Calculated properties

With r2SCAN, we obtain for an additional He atom in a-Ti₃₇Al₂₇C₃₆ (in one cell, at the highest saddle of the easiest endless path, with nearby atoms Ti 1.82, Al 2.17, Al 2.36 Å away) (remark: a learned potential made the glass) a net Bader charge of the helium atom of -0.17 e, an estimated partial volume per He atom of 9.1 Å3 and a maximum host-atom displacement (Al atom) of 0.39 angstrom.

Calculations on the reaction H2* → 2 H* on Ru(0001) precovered with 6.9 Cl per nm² (1.02 nm² cell) with optB88-vdW//rev-vdW-DF2 (remark: not checked against measurements) yield a ΔE of reaction with adsorbates at infinite separation of -0.38 eV.

With HSE06, we obtain for an O vacancy near the interface of nitrided SiO2 on Si(001) (1.1 Å into the amorphous SiO2 from interface 1, at a site bonded to 2 Si) (remark: one site in one model; this method missed its lab check) an effective correlation energy U_eff at charge state +1 of -2.13 eV.

Calculations on a Zn atom (bonded to 4 O; to 5 O without the defect; 3.17 Å from the defect) at an O vacancy (charge +2; the missing O was bonded to 3 In; nearest metals In at 2.3 Å, In at 2.4 Å, In at 2.5 Å, Zn at 3.2 Å and In at 3.4 Å) in amorphous InGaZnO_x (In/Ga/Zn molar ratio 2/1/2) with HSE06 on r2SCAN geometries (remark: such values missed their lab check; a learned potential made the glass; includes a lasting rearrangement of the glass) yield a ⁶⁷Zn quadrupolar coupling constant C_Q of 25.6 MHz.

Calculations on the Al–Si complex (Al_Si–Si_C) in 4H-silicon carbide (4H polytype, charge 0, spin 1/2, on the quasi-cubic site of C and the quasi-cubic site of Si, about C3v symmetry, nucleus: C with 4 Si at 1.87 to 1.89 Å, 5.86 Å from the atom with the most spin, mean of 6 alike) with r2SCAN on HSE06 geometries yield a site spin magnetisation (Voronoi-cell integration) of 0.005 electrons.

Calculations on an In atom (bonded to 4 O and 1 H; to 5 O without the defect; 1.77 Å from the defect) at an O vacancy with one H 2.7 Å away (charge -1; as H on metal; the missing O was bonded to 1 In and 2 Zn; the metals nearest to the vacant site are Zn at 1.2 Å, Zn at 1.8 Å, In at 2.3 Å, Ga at 2.9 Å and Ga at 2.9 Å) in amorphous InGaZnO4 with LAK on r2SCAN geometries (remark: such values missed their lab check, which had only other elements; a learned potential made the glass; metals trap two of the electrons, and in HSE06 such forms are almost never as stable as charge +1) yield a ¹¹⁵In quadrupole coupling C_Q (eQV_zz/h) of -358 MHz.

With r2SCAN on HSE06 geometries, we obtain for Zr on La's site next to a vacancy of O in hexagonal La2O3 (space group P-3m1) (charge +2, spin 1/2, on the O site with 4 La at a mean 2.39 Å, about C3v symmetry, nucleus: O with 6 La at 2.59 to 2.82 Å, 2.59 Å from the atom with the most spin, mean of 3 alike) an oxygen-17 quadrupole coupling constant (QCC) of 0.49 MHz and a site spin magnetisation (Voronoi-cell integration) of 0.007 electrons.

With RPBE on rescaled r2SCAN geometries, we obtain for an isolated [100] nanowire with a diameter of 1.04 nm, made of TiSi₂ (titanium disilicide) (space group Cmcm, no. 63) (21 atoms per unit cell, composition Ti₇Si₁₄) (remark: this method missed its lab check on elements' work functions) a WF of 4.38 eV.